The (Hᵢ–B(Ga)) defect complex in zinc-blende gallium arsenide (F4̄3m) (charge 0, spin 1/2, about C3v symmetry, nucleus: H with 1 B at 1.23 Å, part of the defect, 2.02 Å from the atom with the most spin) was studied in PBEsol on HSE06 geometries, where its isotropic ¹H hyperfine coupling a equals 60.9 MHz, its axial ¹H hyperfine coupling b (A∥ = a + 2b) equals 18.3 MHz and its net spin on the atom (in its Voronoi cell) equals 0.118 electrons.